{"formula": "LaAuBi2", "sg": "P4/nmm", "case": "Ba substituting for La, 1 in 8", "xc": "r2SCAN", "unit cell dimension a [Å]": 4.708, "c lattice constant [Å]": 10.33, "avg. dopant–NN distance (12 neighbors) [Å]": 3.556, "ΔV_atom/V_atom [%]": 1.583}
{"formula": "Cu₂ZnAl₂", "sg": "P2/c, #13", "case": "substitutional Ga on the Zn site, 1 in every 6 substituted", "xc": "r2SCAN", "unit cell dimension a [Å]": 4.087, "b [Å]": 8.611, "c lattice constant [Å]": 5.785, "avg. dopant–NN distance (12 neighbors) [Å]": 2.715, "ΔV_atom/V_atom [%]": 0.239}